DFT results

r2SCAN with half a core hole predicts that a hydroxyl's O at interstitial H (charge +1) in amorphous In-Zn oxide (In:Zn = 1:1) (remark: such values missed their lab check; a learned potential made the glass; some sites aren't minima in HSE06; most sites include a lasting rearrangement of the glass) has a shift in the centre of gravity of the O K-edge absorption with respect to the same atom in the absence of the defect, mean across 15 sites of 1.49 eV, a defect-induced shift of the O K-edge XAS centroid for the same atom (lowest of 15 sites) of 1.10 eV, a shift in the center of gravity of the O K-edge absorption spectrum relative to the same atom in the defect-free structure, highest value among 15 sites of 2.10 eV, a 1σ spread in the O K-edge centroid shift across 15 sites of 0.27 eV, an average shift in the center of gravity of the O K-edge absorption relative to the same atom without the defect (5 sites with 2 In and 1 Zn nearest neighbors) of 1.51 eV and a shift of the centroid of the O K-edge absorption (relative to the same atom without the defect, mean over the 4 sites where it's bonded to 3 In) of 1.57 eV. r2SCAN with half a core hole predicts that a hydroxyl's O at interstitial H (charge +1) in amorphous indium-zinc oxide (1:3 In:Zn) (remark: such values missed their lab check; a learned potential made the glass; some sites include a lasting rearrangement of the glass) has a shift in the centre of gravity of the O K-edge absorption with respect to the same atom in the absence of the defect, mean across 15 sites of 1.32 eV, a defect-induced shift of the O K-edge XAS centroid for the same atom (lowest of 15 sites) of 0.96 eV, a shift in the center of gravity of the O K-edge absorption spectrum relative to the same atom in the defect-free structure, highest value among 15 sites of 1.74 eV, a 1σ spread in the O K-edge centroid shift across 15 sites of 0.26 eV, an average shift in the center of gravity of the O K-edge absorption relative to the same atom without the defect (3 sites with 1 In and 2 Zn nearest neighbors) of 1.12 eV and a shift of the centroid of the O K-edge absorption (relative to the same atom without the defect, mean over the 9 sites where it's bonded to 3 Zn) of 1.39 eV. r2SCAN with half a core hole gives a hydroxyl's O at interstitial H (charge +1) in low-density amorphous InGaZnO4 (5.24 g/cm³) (remark: such values missed their lab check; a learned potential made the glass; some sites aren't minima in HSE06; some sites include a lasting rearrangement of the glass) a shift in the centre of gravity of the O K-edge absorption with respect to the same atom in the absence of the defect, mean across 16 sites of 1.29 eV, a defect-induced shift of the O K-edge XAS centroid for the same atom (lowest of 16 sites) of 0.87 eV, a shift in the center of gravity of the O K-edge absorption spectrum relative to the same atom in the defect-free structure, highest value among 16 sites of 1.73 eV, a 1σ spread in the O K-edge centroid shift across 16 sites of 0.21 eV, an average shift in the center of gravity of the O K-edge absorption relative to the same atom without the defect (3 sites with 1 Ga and 1 Zn nearest neighbors) of 1.21 eV and an average shift in the center of gravity of the O K-edge absorption relative to the same atom without the defect (3 sites with 2 In and 1 Zn nearest neighbors) of 1.24 eV. r2SCAN with half a core hole predicts that the O atom (of those within 4 Å) whose 1s level changes most at an O vacancy (charge 0) in In-Ga-Zn oxide (amorphous, 1:1:2 metal atomic ratio) (remark: such values missed their lab check; a learned potential made the glass; some sites may ionize in a larger cell; some sites aren't minima in HSE06; some sites include a lasting rearrangement of the glass) has a shift in the centre of gravity of the O K-edge absorption with respect to the same atom in the absence of the defect, mean across 16 sites of -0.07 eV, a defect-induced shift of the O K-edge XAS centroid for the same atom (lowest of 16 sites) of -0.40 eV, a shift in the center of gravity of the O K-edge absorption spectrum relative to the same atom in the defect-free structure, highest value among 16 sites of 0.66 eV and a 1σ spread in the O K-edge centroid shift across 16 sites of 0.24 eV.